A slab cut parallel to the (110) plane of Zn4AgLa5 (thickness ≈ 8 Å) was studied in SOGGA, where its DOS within ~0.2 eV of EF equals 0.978 states/eV per atom.
The (100) surface of NpAl4 in Imma (4.4 Å film) was studied in PBEsol+SOC (remark: not the ground state; doubtful), where its DOS within ~0.2 eV of EF equals 1.603 states/eV per atom.
Within HISS, Zn2Ni6Pt in No. 12 is found to have a DOS within ~0.2 eV of EF of 0.254 states/eV per atom, a spin polarisation of the electronic states near the Fermi level of -16.48 % and a largest local magnetic moment (spin contribution) of 0.938 μB.
Within r²SCAN, the (010) surface of Fe11Si in Cmmm (17.7 Å film) is found to have a DOS within ~0.2 eV of EF of 0.622 states/eV per atom, a spin polarisation of the electronic states near the Fermi level of -52.54 % and a largest local magnetic moment (spin contribution) of 3.007 μB.
the ZnAg2La3(110) surface in No. 123 (7.9 Å thick film) was studied in vdW-DF2, where its DOS within ~0.2 eV of EF equals 1.231 states/eV per atom.
L10 VIr in P4/mmm was studied in HISS+SOC, where its DOS within ~0.2 eV of EF equals 0.745 states/eV per atom and its average vF equals 5.660 10⁵ m/s.
Within HISS, a slab cut parallel to the (110) plane of NiRh5 (thickness ≈ 8 Å, indexed as {100} in the underlying cubic cell) is found to have a DOS within ~0.2 eV of EF of 1.115 states/eV per atom.
Within r²SCAN, the VTi3C3(001) surface in No. 63 (4.3 Å thick film) is found to have a DOS within ~0.2 eV of EF of 0.355 states/eV per atom.
The (110) surface of AuCu4 in I4/mmm (5.8 Å film) was studied in OFR2, where its DOS within ~0.2 eV of EF equals 0.343 states/eV per atom.
Within PBEsol, Ni7Pt3 in No. 12 is found to have a DOS within ~0.2 eV of EF of 1.571 states/eV per atom, a spin polarisation of the electronic states near the Fermi level of -61.77 %, a VRH shear modulus G of 102.5 GPa, an aggregate Young's modulus Y (VRH) of 269.4 GPa, a largest local magnetic moment (spin contribution) of 0.701 μB and a Poisson's ratio (Voigt–Reuss–Hill average) of 0.315.
Within r2SCAN+SOC, the Sn6AsTe3S2(010) surface in No. 12 (19.1 Å thick film) is found to have a DOS within ~0.2 eV of EF of 0.300 states/eV per atom.
Within WC, the RhMg2(010) surface in No. 63 (13.6 Å thick film) is found to have a DOS within ~0.2 eV of EF of 0.301 states/eV per atom.
SnCoRh2 in No. 139 was studied in r²SCAN, where its DOS within ~0.2 eV of EF equals 0.585 states/eV per atom, its average vF equals 4.474 10⁵ m/s, its spin polarisation of the electronic states near the Fermi level equals -28.52 % and its largest local magnetic moment (spin contribution) equals 1.927 μB.
Within r²SCAN, a slab cut parallel to the (100) plane of Pd2SrP4 (thickness: approx. 10 Å, indexing: ordered cell) is found to have a DOS within ~0.2 eV of EF of 0.157 states/eV per atom.
A nanosheet of Nb3Se2 in No. 139 (number of layers: 3) was studied in LDA, where its DOS within ~0.2 eV of EF equals 0.396 states/eV per atom.
Within HSEsol, the Al5Ag4(100) surface in No. 2 (8.1 Å thick film) (remark: doubtful) is found to have a DOS within ~0.2 eV of EF of 0.333 states/eV per atom.
AgPt2Mo in No. 123 was studied in r²SCAN, where its DOS within ~0.2 eV of EF equals 0.545 states/eV per atom and its average vF equals 5.648 10⁵ m/s.
Within vdW-DF-cx, a nanosheet of TaHf2S4Se2 in No. 12 (number of layers: 4) is found to have a DOS within ~0.2 eV of EF of 0.341 states/eV per atom.
Within PBEsol, the Co3Si(001) surface in No. 63 (10.9 Å thick film) is found to have a DOS within ~0.2 eV of EF of 0.947 states/eV per atom and a largest local magnetic moment (spin contribution) of 1.748 μB.
the Sn4AuPt2(10-11) surface in No. 166 (11.3 Å thick film) was studied in r²SCAN, where its DOS within ~0.2 eV of EF equals 0.303 states/eV per atom.
The (100) surface of RhNiCu2 in I-4m2 (3.6 Å film) was studied in PBEsol, where its DOS within ~0.2 eV of EF equals 1.196 states/eV per atom, its spin polarisation of the electronic states near the Fermi level equals -37.92 % and its largest local magnetic moment (spin contribution) equals 0.479 μB.
Within r2SCAN+SOC, the In4CuPt2(11-20) surface in No. 166 (4.3 Å thick film) is found to have a DOS within ~0.2 eV of EF of 0.561 states/eV per atom.
Within r²SCAN, the CuRbF3(100) surface in No. 140 (5.9 Å thick film) is found to have a DOS within ~0.2 eV of EF of 0.220 states/eV per atom.
The (101) surface of Ta2Ru in P4/mmm (12.1 Å film) was studied in LDA, where its DOS within ~0.2 eV of EF equals 0.989 states/eV per atom.